| Compound | Symmetry | System | Method | Result |
|---|---|---|---|---|
| C2HfN2Zr3 | Cm | under biaxial strain of -0.75% in the (100) plane | DFT-PBE | average DOS within approximately ±0.2 eV of the Fermi level 0.255 states/eV per atom; strain energy per atom 2.299 meV/atom; mean in-plane stress σ∥ (positive = tensile) -3.923 GPa |
| MoNb3W2 | P3m1 | uniaxial [11-20] strain of -0.8% | DFT-PBE | average DOS within approximately ±0.2 eV of the Fermi level 0.644 states/eV per atom; strain energy per atom 0.768 meV/atom; uniaxial stress σ (positive in tension) -1.667 GPa |
| Be4TiV | F-43m | +1.6% biaxial strain in the (110) plane | CHGNet 0.3.0 (machine-learned potential) | strain energy per atom 3.946 meV/atom; mean in-plane stress σ∥ (positive = tensile) 3.724 GPa |
| Hg2AsI | P3m1 | - | PW91 | average DOS within approximately ±0.2 eV of the Fermi level 0.285 states/eV per atom; mean Fermi velocity ⟨vF⟩ 6.071 10⁵ m/s |
| Ge2Nb | Cmcm | - | PET-OMAD-S (machine-learned potential) | B0 134 GPa |
| Sc2BSi2 | I4/mmm | - | DFT-PBE | lowest zone-center optical phonon frequency (negative if imaginary) -51.23 1/cm |
| Co2IrRh | Cm | uniaxial [010] strain of -1% | DFT-PBEsol | volume 12.1 Å³ per atom |
| Cr3FeO6 | Cmc21 | - | PBE+U | magnetic moment per atom 0.20 Bohr magnetons per atom |